DFT results

* amorphous InGaZnO4, In atom (bonded to 5 O; 3.49 Å from the defect) at an O vacancy (charge +2; the missing O was bonded to 2 Ga and 1 Zn; nearest metals Zn at 1.6 Å, Ga at 2.3 Å, Ga at 2.3 Å, Ga at 2.6 Å and Ga at 3.2 Å): r²SCAN (remark: not checked against measurements; a learned potential made the glass; without the cell's charged background, about 0.2 eV higher per unit of positive charge; with the core hole its sign may differ) initial-state In 1s core-level shift (CLS) from the mean In binding energy in the defect-free film 0.04 eV, initial-state chemical shift of the In 1s XPS binding energy from the same atom's defect-free value -0.12 eV